Calculated properties

[r2SCAN+rVV10] otherwise clean InAs(001)-β2(2×4) surface, reaction CH3* → CH3(g) (desorption of a radical) at a surface As atom, a neighbouring As bears nothing, the dimer is a top one, 2.96 nm² cell: length of the As-C bond before it breaks = 1.97 Å